{"formula": "O vacancy near the interface of amorphous SiO₂ on monolayer MoS₂", "case": "2.5 Å into the amorphous SiO2 from interface 1, total charge 0, reaction: Si-Si + H2O → Si-OH + H-Si", "xc": "HISS", "remark": "one path at one site in one model; the reactants have a lower arrangement; not checked against measurements", "IS energy referenced to the separated reactants, neutral site and gas-phase H₂O [eV]": -0.28}